the gas-phase reaction AlMeCl2(AsH3) → AlMeCl2 + AsH3 was studied in a collision-limit estimate on CCSD(T)//PBE0-D3(BJ) (remark: not checked against measurements), where its log10(k∞,max/s⁻¹) at 200 °C equals 12.0 and its log10(k∞,max/s⁻¹) at 300 °C equals 12.9. gaseous Mg(SH)2 (name: bis(sulfanyl)magnesium) was studied in ωB97M-V//ωB97X-D3(BJ) (remark: not checked against measurements), where its vertical ionization potential equals 9.69 eV, its IE_ad equals 9.32 eV, its electron affinity (vertical) equals 0.26 eV, its adiabatic electron affinity equals 0.80 eV and its anion VDE equals 1.48 eV. polar orthorhombic HfO2 (space group 29) with a cation-site C fraction of 3.12% (0 GPa, one Hf31CO64 quasirandom supercell, spatially uniform +P to −P switching, tetragonal pathway) was studied in DFT (PBEsol) (remark: not checked against measurements; the tetragonal structure is distorted), where its activation barrier for ferroelectric switching equals 96.4 meV per formula unit, its end-point energy difference of the switching path (final minus initial) at fixed dopant arrangement equals 0.0 meV per formula unit and its c-axis spontaneous polarization, half the polarization change on switching equals 52.0 μC/cm². the intermediate in the aqueous cleavage of the Si-O bond of Si(OH)3-OSi(OH)3 (a cluster model of SiO2) by HCl (3 further explicit waters, etchant at 1 mol/L, its parts already together, associative path; at this point: adduct) was studied in B3LYP-D4/C-PCM, where its length of the Si–O bond to the leaving group equals 1.820 angstrom, its internuclear separation R(Si–Cl) of the new bond equals 2.368 angstrom and its angle between the newly formed bond and the leaving-group bond equals 179 degrees. Within HSE06 on r²SCAN geometries, an In atom (bonded to 5 O; to 6 O without the defect; 2.60 Å from the defect) at an O vacancy holding two H (charge +2; as one H on metal and a hydroxyl; the missing O was bonded to 1 In and 3 Zn; nearest metals Zn at 1.9 Å, Zn at 2.0 Å, Zn at 2.4 Å, In at 2.6 Å and Ga at 3.1 Å) in amorphous indium gallium zinc oxide with an atomic ratio of In:Ga:Zn = 1:1:4 (remark: such values missed their lab check, which had only other elements; a learned potential made the glass) is found to have a ¹¹⁵In NMR quadrupolar coupling parameter C_Q of 94 MHz. ZrO2:Ga,F (antipolar Pbca, Ga = 3.12% of cations, F = 1.56% of anions) (σ = 0, single SQS configuration, Zr31GaO63F) was studied in r2SCAN meta-GGA (remark: not checked against measurements), where its theoretical band-gap energy (counting any defect levels) equals 4.28 eV. Within r²SCAN+rVV10, polar orthorhombic ZrO2 (space group 29) with a cation-site Ti fraction of 12.5% ((111) epitaxial film, 0% biaxial strain, alloy modeled by one Zr28Ti4O64 SQS) (remark: not checked against measurements) is found to have a theoretical band-gap energy (counting any defect levels) of 3.35 eV. Within DFT (PBEsol), Ca-substituted polar orthorhombic HfO2 with Ca on 3.12% of cation sites and 1.56% of the O sites vacant to compensate it ((111) film, +2% biaxial strain, one Hf31CaO63 SQS, lowest-barrier unconstrained switching path found, 32 f.u.) (remark: not checked against measurements; the path passes a structure below both polar states) is found to have an activation barrier for ferroelectric switching of 25.4 meV per formula unit. Within B3LYP-D4/C-PCM, the third transition state for Si–N bond breaking in silicon nitride wet etching by aqueous NH3 (cluster model SiF3-NHSiH3) (3 further explicit waters, etchant at 1 mol/L, associative path; at this point: Si-N forms) is found to have a length of the Si–N bond to the leaving group of 1.884 angstrom, an absolute value of the imaginary frequency of 128 cm⁻¹, a Si-N distance (forming bond) of 2.940 angstrom and an angle of the bond being formed to the leaving-group bond of 71 degrees. Y-doped tetragonal (P42/nmc) Hf0.5Zr0.5O2 with Y on 6.25% of cation sites and compensating vacancies on 1.56% of O sites (Hf15Zr15Y2O63 SQS supercell, one configuration, matched to the polar phase's (001) plane at -1% biaxial strain, own lowest-energy orientation) was studied in DFT-LDA (remark: not checked against measurements), where its orientationally averaged ε∞ equals 5.32. Cleavage fracture on a (111) plane decorated with P_Al substitutional defects in cubic aluminum (Al) [Fm-3m] (P at the cleaved surface after relaxation, P areal density 3.63 nm⁻², i.e. 1 per 4 in-plane primitive cells, uncharged cell, interlayer spacing 2.30 Å at the cut) was studied in r2SCAN meta-GGA, where its net Bader charge of phosphorus equals -2.11 e, its shortest phosphorus-aluminum distance equals 2.378 angstrom and its vertical position of P with respect to the outermost host atom (positive outward) equals 0.35 angstrom. Within RPBE//rev-vdW-DF2, O3 adsorbed on Ru(10-15) (remark: the same calculation in rev-vdW-DF2 missed its lab check on binding energies; some starts fell apart, so it may be short-lived) is found to have a harmonic Gibbs free energy of adsorption at 10 Pa and 200 °C of -2.17 eV, a harmonic Gibbs free energy of adsorption at 10 Pa and 300 °C of -1.93 eV and a harmonic Gibbs free energy of adsorption at 10 Pa and 400 °C of -1.70 eV. Within unimolecular rate theory on r²SCAN-D4//PBE0-D3(BJ), gaseous CH3C(CH3)NCCH (10 Pa in 100 Pa N2) (remark: the same calculation in ωB97M-V missed its lab check on main-group rates; faster routes may be missing) is found to have a log10 of the upper-bound overall first-order rate of one-step unimolecular decomposition in s⁻¹ at 100 °C of -30.1, a log10 of the upper-bound overall first-order rate of one-step unimolecular decomposition in s⁻¹ at 200 °C of -20.2, a log10 of the upper-bound overall first-order rate of one-step unimolecular decomposition in s⁻¹ at 300 °C of -13.5, a log10 of the upper-bound overall first-order rate of one-step unimolecular decomposition in s⁻¹ at 400 °C of -8.8 and a lower-limit temperature for total one-step unimolecular decomposition at 0.01 s⁻¹ of 620 °C. Interstitial Fe at the perfect screw dislocation in Si [Fd-3m] (Burgers vector 1/2⟨110⟩, line along ⟨110⟩, core structure: glide set, reconstructed with a double period, one defect per 15.4 Å of line) was studied in HSE06 on r²SCAN geometries (remark: the same calculation in r2SCAN missed its lab check), where its defect–dislocation binding energy at midgap EF, q = 0 at the core and q = +1 in the bulk, positive for attraction equals 0.25 eV and its dislocation binding energy of the defect with charge 0, positive if attractive equals 0.42 eV. zinc incorporated at one Si lattice site 0.4 Å beneath the NbSi2(10-12) surface (Si-terminated) was studied in rev-vdW-DF2, where its vertical offset of Zn above the highest atoms of the clean substrate equals -0.17 angstrom, its distance of Zn from the ideal lattice position equals 0.26 angstrom, its r(Zn–nearest Si) equals 2.64 angstrom, its r(Zn–nearest Nb) equals 2.77 angstrom, its Bader effective charge of Zn equals -0.09 e and its largest atomic displacement in the host lattice equals 0.07 angstrom. Within B3LYP-D4/C-PCM with no outer waters, [Si(C2H4NO2)(OH)4]⁻(aq) (trigonal bipyramidal, singlet, ligand bound by 1 amine N; ligand, in any protonation state: glycinate) is found to have a bond distance between the silicon centre and the ligand's amine N atom of 2.066 angstrom, a minimum silicon–oxygen bond length to an OH ligand of 1.659 angstrom and a maximum Si–OH bond distance of 1.730 angstrom. Within RPBE on rescaled r²SCAN geometries, a freestanding 0.76-nm-thick (100)-oriented thin film of cubic rhodium (Rh) [Fm-3m] (4-atomic-layer slab, ordered N adsorption on the top side at a coverage of 6.9 × 10¹⁴ atoms/cm², conduction along [011] at 300 K) (remark: not checked against measurements) is found to have a ballistic conductance per unit width at E − EF = -0.2 eV of 13.3 G₀/nm, a ballistic conductance per unit width at E − EF = -0.1 eV of 14.1 G₀/nm, a ballistic conductance per unit width at E − EF = +0.1 eV of 11.6 G₀/nm and a ballistic conductance per unit width at E − EF = +0.2 eV of 12.4 G₀/nm. Within scalar-relativistic MP2, the Fe + In system (two neutral atoms in free space) (zero of energy at infinitely separated atoms, lowest electronic state obtained) (remark: not checked against measurements; less sure, as one determinant describes the pair poorly; far from CCSD(T), as second order isn't enough) is found to have a two-body interaction energy at 1.4 Å separation of 24.91 eV. the gas-phase formation of WO(HCOO)F3 and HF from WOF4 and HCOOH by protonolysis was studied in ωB97M-V//ωB97X-D3(BJ) (remark: this method missed its lab check on transition metals' reaction enthalpies), where its reaction enthalpy ΔHr (298 K) equals 14.7 kJ mol⁻¹, its reaction free energy ΔG at 100 °C and 1 bar equals 23.7 kJ mol⁻¹, its reaction free energy ΔG at 200 °C and 1 bar equals 25.8 kJ mol⁻¹, its reaction free energy ΔG at 300 °C and 1 bar equals 27.7 kJ mol⁻¹ and its reaction free energy ΔG at 400 °C and 1 bar equals 29.5 kJ mol⁻¹. A Ti_Al center in cubic In3AlAs4 [P-43m] (ordered alloy) was studied in r²SCAN+rVV10 with HSE06 band edges (remark: this method missed its lab check), where its maximum stable charge state, q_max equals 1 e and its q_min (lowest stable charge state) equals 0.00 e. Within PBEsol on r²SCAN geometries, Nb substituting for Au at the (111) coherent twin boundary in cubic gold (Au) [Fm-3m] (remark: not checked against measurements) is found to have a segregation energy at the site closest to the fault plane (negative = bound) of 0.079 eV and an E_seg at the most stable site near the fault, negative for binding of 0.030 eV. Within detailed balance with unit sticking on rev-vdW-DF2, adsorbed AlBrCl2 on Al-terminated Al3Ti(110) (remark: this method missed its lab check on binding energies) is found to have a desorption rate constant at 200 °C, log10(k/s⁻¹) of -4.7, a desorption rate constant at 300 °C, log10(k/s⁻¹) of -1.0 and a desorption rate constant at 400 °C, log10(k/s⁻¹) of 1.6. Within ωB97M-V/SMD//B3LYP-D4, OH⁻-mediated Si–N bond scission in the SiCN model cluster Si(OH)3-NHCH3 in water (3 extra explicit H2O, [etchant] = 1 M, associative alternative to the lowest pathway found) (remark: this method missed its lab check; ωB97M-V's Si-N barriers are far below those from measured etch rates) is found to have a largest free energy barrier at 25 °C measured from the reactants or any preceding minimum of 52.7 kJ mol⁻¹. The etch step (*O)SiF3 + H2O(g) + H2O(g) → *OH + H2O(g) + SiF3(OH)(g) (H2O breaking the last Si-O back bond, with a second H2O as the proton's relay; once the site has reacted with 2 HF) on a-SiO2 (4.1 OH/nm²) (Si center with bond distances of 1.56, 1.57 and 1.57 Å to F and 1.60 Å to O before reaction, 1.60 Å bond cleaved, 1.45 nm² simulation cell) was studied in HSE06-D3(BJ)//r²SCAN+rVV10 (remark: one patch of a glass that a learned potential made; one site of one small amorphous model; the surface is metastable, as it has a lower form), where its theoretical electronic gap of the starting thin slab model, counting surface states equals 7.52 eV, its position of the slab's highest filled level prior to reaction, with the vacuum level set to zero equals -9.15 eV, its position of the slab's lowest empty level prior to reaction, with the vacuum level set to zero equals -1.63 eV, its theoretical HOMO–LUMO gap of the thin slab after the step (including surface states, any gaseous product removed) equals 7.53 eV, its position of the slab's highest occupied electronic level after the step and loss of any gaseous product (vacuum level set to zero) equals -8.92 eV and its slab LUMO energy vs. vacuum after reaction, with any gas-phase product removed equals -1.39 eV. The step along the [01-1] direction, of the type produced by an offcut toward (111), on the (211)-oriented surface of cubic molybdenum (Mo) [Im-3m] (unreconstructed, monatomic height) was studied in r²SCAN+rVV10 on rescaled PBEsol geometries (remark: this method missed its lab check; not converged with the slab's thickness or the k-mesh; depends on the convention for the terraces' area, here their perpendicular projection; not resolved from 1), where its step energy per unit length normalized to that of the step along [-111] equals 1.03. Within DFT (PBEsol), wurtzite AlN with Zn on 16.7% of the cation sites and V on 8.33% of the cation sites (stress-free, one quasi-random Al36Zn8V4N48 cell, single domain) (remark: not checked against measurements; the gap is narrow, which makes responses unsure) is found to have an elastic stiffness coefficient c11 (Voigt notation) of 330 GPa, an elastic stiffness coefficient c12 (Voigt notation) of 134 GPa, an elastic stiffness coefficient c13 (Voigt notation) of 110 GPa, an elastic stiffness coefficient c33 (Voigt notation) of 315 GPa and an elastic stiffness coefficient c44 (Voigt notation) of 91 GPa. m-Hf0.5Zr0.5O2 (space group P21/c) with substitutional Al at 3.12% and Ga at 3.12% of cation sites plus charge-compensating vacancies at 1.56% of O sites (σ = 0, single SQS configuration, Hf15Zr15AlGaO63) was studied in DFT (PBEsol), where its mean static dielectric constant at fixed strain equals 19.1, its lowest principal static dielectric constant at constant strain equals 16.1, its intermediate principal value of the clamped static dielectric tensor equals 19.9 and its greatest principal value of the static relative permittivity tensor at zero strain change equals 21.5. individual Bi atom on a free-standing 1H-TaS2 monolayer in which O occupies one S site of the upper S plane (adsorbed from below) was studied in rev-vdW-DF2 (remark: the same calculation in r2SCAN+rVV10 missed its lab check), where its height above the mid-plane of the sheet equals -3.16 angstrom. SiI2OH* dissociation to SiIOH* + I* over the Ru/Si-terminated CsCl-type RuSi(110) slab was studied in harmonic transition-state theory on RPBE//rev-vdW-DF2, where its log10 of the forward rate coefficient in s⁻¹ at 200 °C equals 10.2, its log10 of the forward rate coefficient in s⁻¹ at 300 °C equals 10.6, its log10 of the forward rate coefficient in s⁻¹ at 400 °C equals 10.9 and its log10 of the site-normalized backward rate constant in s⁻¹ at unit coverages, 300 °C equals 9.8. the product complex for SiCl3(CH2CH2CH3) + Si(OH)(OSiH3)3 → SiCl2(OH)(CH2CH2CH3) + SiCl(OSiH3)3 in the gas phase (singlet; second reactant: a molecular model of a lone silanol; surface modeled: silica) was studied in ωB97X-D3(BJ), where its Si–Cl separation for the bond that undergoes scission in the reaction equals 5.17 angstrom, its Si-Cl Mayer bond order (bond broken by the reaction) equals 0.00, its Si–O separation for the bond that undergoes scission in the reaction equals 3.73 angstrom, its Si-O Mayer bond order (bond broken by the reaction) equals 0.00, its r(Si–O) for the bond made in the reaction equals 1.62 angstrom and its Mayer bond order (MBO) of the Si–O bond created during the reaction equals 1.32. Within DFT (PBEsol), an Y_Cu center in copper (Cu) (remark: this method missed its lab check) is found to have a one third of the trace of the isotropic elastic dipole tensor, Tr(P)/3 (positive if the defect expands the lattice) of 16.4 eV. Within BEEF-vdW on rev-vdW-DF2 geometries, an ordered monolayer of the amine C10H6F17N (R-NH2 → RNH2*, R = 1H,1H,2H,2H-perfluorodecyl) on bare W(110) surface (2.36 molecules/nm², 1 per cell) (remark: not checked against measurements) is found to have an energy change per molecule on reaction of the gas with the uncoated surface (negative if energy is released) of -1.68 eV and a φ (uncoated substrate) of 5.06 eV.